DFT results

When InSiS3 [P-31m] is calculated with r2SCAN+D3(BJ) (remark: without LO-TO splitting), the highest Γ-point phonon frequency is 592 cm-1.

When K4Pt2S2TeSe [Cm] is calculated with PET-OMAD-S (machine-learned potential), the lowest zone-center optical phonon frequency (negative if imaginary) is 55.27 cm-1.

When Cd4SbAsI2 [I-4] is calculated with LDA, the computed energy gap is 0.58 eV.

We ran r2SCAN on intermetallic LaCuAl2Ga [I4mm] and found that its lowest zone-center optical phonon frequency (negative if imaginary) is 107.9 cm-1.